First-principles data

Q: What does HISS give for a Si vacancy near the interface of SiO2 on Si0.5Ge0.5(001) strained to Si (2.2 Å into the Si0.5Ge0.5 from interface 1, at a site bonded to 2 Ge + 2 Si) (remark: one site in one model; shallow levels aren't counted)?
A: The energetically favoured charge state with EF at the top of the Si0.5Ge0.5 valence band is 0.00 e and the stable charge state at the CBM of Si0.5Ge0.5 is -2 e.